Computed values

crystal; symmetry; case; theory; γ_surf [J/m^2]
triclinic Ba17MnCr12S36(1-11); P1, no. 1; -; DFT-r2SCAN; 0.64
tetragonal AgCuHgGeTe4(101); I-4, no. 82; -; r2SCAN+rVV10; 0.42
orthorhombic Na2CdCl4(010); Pbam, no. 55; -; DFT-r2SCAN; 0.25
CdZn4S5; Cmc21; (530) surface; DFT-r2SCAN; 0.47
cubic Gd3InN(100); Pm-3m, no. 221; -; DFT-r2SCAN; 1.13
trigonal Na8Tl7Ni8FeF48(11-20); P312, no. 149; -; DFT-r2SCAN; 1.11
monoclinic HfZr4O(201); C2/c, no. 15; -; DFT-r2SCAN; 1.95
CsCl-type HfRu(100); -; -; DFT-r2SCAN; 2.70
Ti8In4CN3; P-3m1; (10-11) surface; DFT-r2SCAN; 1.73
rhombohedral Cr2Rh2C(0001); R-3m, no. 166; -; DFT-r2SCAN; 1.72
hexagonal PrNi4B(10-12); P6/mmm, no. 191; no spin; RPBE; 1.53
trigonal Pr3Al4Si6(0001); P-3m1, no. 164; -; DFT-r2SCAN; 0.86